Simulation summary

Calculations on Au2 Cu1 F8 (space group P-1) with r²SCAN+U+rVV10 yield a formation energy from the elements of -1.36 eV atom⁻¹. Calculations on Ca1 H1 I1 O1 (space group C2/m) with r²SCAN+rVV10 yield an I-site V_zz of -5.36 ×10²¹ V/m², an EFG asymmetry (I) of 0.78, a magnitude of e²qQ/h at the I site of 89.1 MHz and a max. NQR freq. (I) of 24.4 MHz. With r²SCAN+rVV10, we obtain for Ba2 Ca1 Se3 (space group Fddd) a nearest-neighbour bond length d(Ca–Se) of 3.05 Å and a nearest-neighbour bond length d(Ba–Se) of 3.20 Å. With r²SCAN+rVV10, we obtain for As1 I3 P2 Sr6 (space group C2/m) a nearest-neighbour bond length d(Sr–P) of 3.02 Å, a nearest-neighbour bond length d(Sr–As) of 3.06 Å and a nearest-neighbour bond length d(Sr–I) of 3.49 Å. Calculations on CsBiTeO6 (space group P312) with r²SCAN shifted to the HSE06 gap yield a long-wavelength limit of the optical refractive index n_∞ of 1.83, an ε_∞ of 3.34, a n(589 nm) of 1.89, an optical anisotropy Δn in the long-wavelength limit of 0.092, a birefringence at 589 nm of 0.108 and an Abbe no. of 18. Calculations on Ga1 Pd4 Sc3 (space group P4/mmm) with r²SCAN yield a lightness (L*) of 68, a redness (a*) of 11, a CIELAB yellow-blue coordinate b* of 10 and a C* value in CIELAB color space of 15. Calculations on La3RhSn (space group Amm2) with r²SCAN yield a DOS at E_F of 0.53 per eV per atom. Calculations on Mn2 Rh1 Ti3 (space group P4/mmm) with r²SCAN yield a mean Bader charge on titanium atoms of 1.25 e, a mean Bader charge on manganese atoms of -1.14 e and a mean Bader charge on rhodium atoms of -1.46 e. With HSE06, we obtain for Ba3Sn2Sb4 (space group C2/m) a calculated fundamental gap including spin–orbit effects of 0.00 eV. With r²SCAN+SOC, we obtain for Ge2 P2 S6 (space group Pc) a magnitude of the valence-band spin splitting of 0.00 meV and a SOC-induced conduction-band spin splitting of 9 meV. Calculations on Bi6 Ca1 Y5 (space group C2/m) with r²SCAN+rVV10 yield an average atomic basin volume of calcium from Bader analysis of 14.9 Å3, an average atomic basin volume of yttrium from Bader analysis of 17.6 Å3 and an average atomic basin volume of bismuth from Bader analysis of 45.9 Å3. With r²SCAN+rVV10 shifted to the HSE06 gap, we obtain for Br1 Cl4 Na1 Pa1 (space group C2/m) a n (λ = 589 nm, E at 27° to a) of 1.66, a refractive index at 589 nm for light polarized along b of 1.68 and a RI at 589 nm (43° from the c axis) of 1.70. With r²SCAN, we obtain for Ca1 K2 O6 Te2 (space group R-3m) an energy above the convex hull of 32 meV atom⁻¹, an atomisation energy per atom of 4.14 eV atom⁻¹, a crystal density of 3.85 g/cm³ and a formation energy with SOC of -1.822 eV atom⁻¹. With r²SCAN+U, we obtain for Ge3 Li2 Ni1 O8 (space group P4_332) a formation energy from the elements of -1.99 eV atom⁻¹. With r²SCAN, we obtain for Cu1 Pt3 Zn4 (space group I4/mmm) a nearest-neighbour bond length d(Cu–Zn) of 2.64 Å and a nearest-neighbour bond length d(Pt–Zn) of 2.64 Å. Calculations on C6H14ClNO3Zn (space group P-1) with r²SCAN+rVV10 yield an electron effective mass at 20° from [011] of 1.0 m0, an electron effective mass at 22° from [01−1] of 1.4 m0 and an electron effective mass perpendicular to the bc plane of 10 m0.